DFT results

compound  symmetry  system  method  remark  energy relative to the unstrained cell [meV/atom]  mean in-plane stress, positive in tension [GPa]
SnGe7Si4  P3m1  +3% biaxial strain in the (0001) plane, other dimensions held  DFT-LDA  -  22.18  5.074
Pb3ZrTi2O9  Pmm2  +2% biaxial strain in the (001) plane, other dimensions held  SevenNet-l3i5 (machine-learned potential)  doubtful: it relaxed to a cell whose proportions differ from the given one's by over 8%  8.631  4.553